Calculated properties

formula, symmetry, case, method, remark, result
Ca2FeReO6, P21/c, "(010) surface, 5.5 Å film", DFT (PBEsol), "doubtful: differences from other cells or methods may come from unequal k-meshes, smearings or other settings", largest atomic spin magnetic moment 2.865 Bohr magnetons
Hf6NS, P-31c, "V(S)⁰, 32-atom supercell, elemental reference states", hybrid DFT (HSE06), doubtful: it includes the strain energy of another functional's geometry, formation enthalpy 3.31 eV
MgTe5Zn4, I-4m2, "Sb(Te) (site 1 of 3), substituted fraction x = 1/25", DFT (r2SCAN), -, lattice parameter a 4.357 Å; cell parameter along the c axis 31.11 Å; mean dopant-site bond length (CN = 4) 2.582 Å; lattice volume change on a per-atom basis -0.105 %
BiCsSSe, R3m, -, hybrid DFT (HSE06), -, C44 21.84 GPa; Poisson's ratio (Voigt–Reuss–Hill average) 0.263; longitudinal wave velocity of the polycrystalline aggregate 3.317 km s⁻¹; polycrystalline transverse sound velocity 1.881 km s⁻¹; θD from elastic constants 195.5 K
RhNiCuGa, F-43m, -, DFT (PBEsol), -, lowest zone-center optical phonon frequency (negative if imaginary) 184.6 cm^-1
Pt5AlSi, P4/mmm, "Zn substituting for Al, 1 in 4", DFT (PBEsol), doubtful, ΔE_sub 1.70 eV
CoGeLaN, P4/nmm, "(100) facet, film thickness 3.8 Å", DFT (PBEsol), -, net magnetization 0.20 μB/atom
Nb3Ni2, I4/mmm, -, DFT (r2SCAN), -, density of states within about 0.2 eV of the Fermi energy 0.874 states/eV per atom
calcium scandate, I41/amd, "S(O), substituted fraction x = 1/16", DFT (LDA), doubtful: it includes the strain energy of another functional's geometry, ΔE_sub 3.56 eV
CaGaScZn, F-43m, "(110) facet, film thickness 12.2 Å", hybrid DFT (HSE06), doubtful: it includes the strain energy of another functional's geometry, surface energy 0.90 J m⁻²
Cd3MgSe4, P3m1, "V(Mg)⁰, 32-site supercell", LAK, -, net spin magnetisation per cell 2 Bohr magnetons; largest atomic spin magnetic moment 0.401 Bohr magnetons
AsRhTe, P213, -, DFT (PBEsol), -, atomic volume 19.4 A^3/atom
Ca3Ag2Zn, P4/mmm, -, DFT (LDA), -, density of states within about 0.2 eV of the Fermi energy 0.780 states/eV per atom
Bi2Sn3As6, Cm, "Al substituting for Sn (site 3 of 3), 1 in 9", hybrid DFT (HSE06), doubtful, density of states within about 0.4 eV of the Fermi energy 0.226 states/eV per atom
Al3As4Ga2P, Imm2, -, PET-MAD-S 1.6 (machine-learned potential), -, lowest zone-center optical phonon frequency (negative if imaginary) 64.47 cm^-1
CaFSe2Y, P4/nmm, "V(F)⁰, 30-atom supercell, elemental reference states", DFT (r2SCAN), -, formation enthalpy 4.93 eV